Computed values

Within r²SCAN, an O atom (bonded to 2 In and 1 Ga; 3.75 Å from the defect) at an O vacancy holding two H (charge 0; as two H on metals; the missing O was bonded to 2 In and 1 Ga; nearest metals Ga at 1.9 Å, In at 2.0 Å, In at 2.1 Å, In at 3.4 Å and In at 3.8 Å) in amorphous In-Ga mixed oxide with a molar In-to-Ga ratio of 2:1 (remark: not checked against measurements; a learned potential made the glass; the structure isn't a minimum in HSE06; includes a lasting rearrangement of the glass; with the core hole its sign may differ) is found to have an initial-state ΔBE(O 1s) vs. the O mean in the defect-free film of -0.09 eV and an initial-state contribution to the O 1s binding energy shift, referenced to the same atom with no defect present of -0.03 eV. Within r²SCAN, an O atom (bonded to 4 Zn; 3.72 Å from the defect) at an O vacancy holding two H (charge 0; as two H on metals; the missing O was bonded to 4 Zn; nearest metals Zn at 2.0 Å, Zn at 2.1 Å, Zn at 2.4 Å, Zn at 2.8 Å and Zn at 2.9 Å) in amorphous Ga-Zn mixed oxide with a molar Ga-to-Zn ratio of 1:5 (remark: not checked against measurements; a learned potential made the glass; includes a lasting rearrangement of the glass; with the core hole its sign may differ) is found to have an initial-state ΔBE(O 1s) vs. the O mean in the defect-free film of -0.62 eV and an initial-state contribution to the O 1s binding energy shift, referenced to the same atom with no defect present of -0.05 eV.